Calculations on PtRhO4 (space group Pmmm) (-1.2% (001) biaxial strain) with PBE yield a cell length a of 3.129 Å, a b-axis lattice constant of 6.367 Å, a c-axis length of 6.502 Å, a ρ of 9.280 g/cm³, an average nearest-neighbor distance of 1.976 Å and a distance from rhodium to the closest atom in its first coordination shell of 1.957 Å.
Calculations on Pb2Cd4S5Te (space group P3m1) with HSE03 yield a computed direct band gap of 1.677 eV.
With HSE06, we obtain for ScLaMgO4 (space group I4mm) a computed band gap of 4.22 eV.
With PBE, we obtain for In3PAs2 (space group P3m1) a volume of 28.6 Å³/atom.
Calculations on ScBN2 (space group P-6m2) with vdW-DF2 yield a volume of 16.3 Å³/atom.
With PBEsol, we obtain for GaKF4 (space group I-4m2) a m_e* of 0.67 m0.
Calculations on VTlO3 (space group Pbcm) with r2SCAN yield a net magnetization of 0.00 μ_B/atom.
With PBEsol, we obtain for a nanosheet of GaTe a computed band gap of 1.32 eV.